First-principles data

When Ba3NF3(010) [P21/m, no. 11] (slab thickness = 8.0 Å) is calculated with r2SCAN meta-GGA, the conduction band minimum below the vacuum level is 0.91 eV.
When the (010) surface of TlNi3O6 [C2/m] (12.7 Å film) is calculated with r2SCAN meta-GGA, the conduction band minimum below the vacuum level is 5.52 eV.
When Tl2SeI4(101) [I4/mmm, no. 139] (slab thickness = 5.9 Å) is calculated with TASK, the conduction band minimum below the vacuum level is 3.44 eV.
When CaAuBiSe3(001) [P21/m, no. 11] (slab thickness = 9.5 Å) is calculated with SCAN+rVV10, the conduction band minimum below the vacuum level is 4.72 eV.
When RbY2TlS4(11-20) [P-6m2, no. 187] (slab thickness = 4.0 Å) is calculated with HSE06 hybrid DFT, the conduction band minimum below the vacuum level is 2.16 eV.
When Cd2HgSe2Te(11-20) [P3m1, no. 156] (slab thickness = 6.6 Å) is calculated with r2SCAN+D3(BJ), the conduction band minimum below the vacuum level is 3.97 eV.
We ran HSE06 hybrid DFT on CuBiO2(010) [C2/m, no. 12] (slab thickness = 3.6 Å) and found that its conduction band minimum below the vacuum level is 2.72 eV.
We ran HISS on the (110) surface of Sr2MgBi2 [Cmc21] (9.4 Å film) and found that its conduction band minimum below the vacuum level is 2.40 eV.
We ran rVV10 on a two-dimensional structure of ZrTeS4 [P2/m, no. 10] (3-layer-thick film) and found that its conduction band minimum below the vacuum level is 5.07 eV.
When the (100) surface of KBiO2 [C2/c] (6.4 Å film) is calculated with GGA-PBEsol, the conduction band minimum below the vacuum level is 2.73 eV.
We ran DFT-LDA on Mg2Zn2Se3Te(010) [Cm, no. 8] (slab thickness = 10.4 Å) and found that its conduction band minimum below the vacuum level is 4.01 eV.
When FrK2CrO4(100) [I-42m, no. 121] (slab thickness = 9.6 Å) is calculated with r2SCAN meta-GGA, the conduction band minimum below the vacuum level is 2.68 eV.
When CuBiS2(11-20) [R-3m, no. 166] (slab thickness = 10.4 Å) is calculated with r2SCAN+rVV10, the conduction band minimum below the vacuum level is 4.22 eV.
We ran r2SCAN meta-GGA on CuIn2PSe2(100) [I-4m2, no. 119] (slab thickness = 10.3 Å) and found that its conduction band minimum below the vacuum level is 4.40 eV.
When a sheet of Sn2O3 is calculated with r2SCAN+D3(BJ)-ATM, the conduction band minimum below the vacuum level is 3.21 eV.
We ran r2SCAN meta-GGA on a (100) film of Li5CuO4 (about 10 Å thick (on the ordered crystal's own axes), with K for the outermost Li) and found that its conduction band minimum below the vacuum level is 0.67 eV.